At the r2SCAN+rVV10 level, the etch step (*O)3SiF + FNO(g) → (*O)2SiF2 + *ONO (FNO breaking the Si-O back bond) on α-cristobalite SiO2(101) with 4.9 single Si-OH groups per nm² (periodic surface cell, 1.63 nm² in area) shows a zero-point energy contribution to the activation energy from the adsorbed state of 0.01 eV, a difference in zero-point vibrational energy between the transition state and the separated reactants of 0.04 eV, a zero-point energy change upon adsorption prior to reaction of 0.03 eV and a ZPVE correction to ΔE_rxn (product relative to separated reactants) of 0.04 eV.
At the r2SCAN+rVV10 level, the reaction C2H2(g) → C2H2* (addition to dangling bonds; one C atom bonds to each site) at the two atoms of one dimer (bare Si and bare Si) on bare silicon (001) wafer surface, 2×1 reconstructed (slab model with a 2.36 nm² lateral cell) shows a ZPE contribution to the surface reaction barrier Ea, referenced to the adsorbed reactant of 0.00 eV, a change in the transition-state energy on including ZPE, versus separated reactants of 0.02 eV and a ZPE(product) − ZPE(separated reactants) of 0.15 eV.